compound; space group; method; remark; result
KMoF4; C2/c; DFT-r2SCAN; -; enthalpy of formation -2.77 eV atom⁻¹
trigonal Mn3V2S8; P-3m1, #164; DFT-PBE; -; "largest local moment 2.41 μB; saturation magnetisation μ_0M_s 0.44 T; abs((N_↑ − N_↓)/(N_↑ + N_↓)) at EF 48 %"
cubic HfZn; Pm-3m, #221; DFT-r2SCAN; -; "G-modulus 55 GPa; Young modulus 143 GPa"
Li4BeN2; R-3m; DFT-r2SCAN; -; enthalpy of formation -0.70 eV atom⁻¹
Sm2Th3O9; I-4m2; DFT-HSE06; 4f levels left out; computed band-gap energy 4.19 eV
orthorhombic BeAl2SeS3; Imm2, #44; DFT-PBE; -; enthalpy of formation -0.97 eV atom⁻¹
orthorhombic Li2MnCl4; Imma, #74; DFT-r2SCAN; -; "ρ 2.44 g/cc; E_compound − E_competing phases -6 meV atom⁻¹; crystal binding energy relative to isolated atoms 3.54 eV atom⁻¹"
cubic BaZrO3; Pm-3m, #221; G₀W₀@r²SCAN; -; computed difference between the direct and fundamental G0W0 band gaps without excitonic effects 0.31 eV
calcite-type ScBO3; -; TASK; -; computed smallest vertical gap minus fundamental gap at the TASK level 0.00 eV
tetragonal BaIrSi3; I4mm, #107; DFT-r2SCAN; -; enthalpy of formation -0.56 eV atom⁻¹
Cs6I5; C2/m; DFT-r2SCAN; -; largest local moment 0.02 μB
triclinic Li2Mg(CO3)2; P-1, #2; r²SCAN+rVV10; -; magnetic moment 0.00 μB per atom
orthorhombic V3NF5; Pmn21, #31; DFT-r2SCAN; -; magnetic moment 0.00 μB per atom
orthorhombic LaNi2Al3; Cmcm, #63; DFT-r2SCAN; -; magnetic moment 0.00 μB per atom
Ti3Nb4C; C2/m; r²SCAN+rVV10; -; enthalpy of formation -0.22 eV atom⁻¹
trigonal Ti3VS4; P-3m1, #164; r²SCAN+D4; -; "average voltage vs. Li down to 0.05 V 0.67 V; lithium storage capacity with a lower cutoff voltage of 0.05 V 664 mAh/g; volume change on Li uptake down to 0.05 V 106 %"